crystal & symmetry & theory & Hg–F nearest-neighbor distance [Å] & K–F nearest-neighbor distance [Å] & Cs–F nearest-neighbor distance [Å] \\
\hline
CsKHgF6 & P3m1 & r²SCAN & 2.08 & 2.94 & 2.96 \\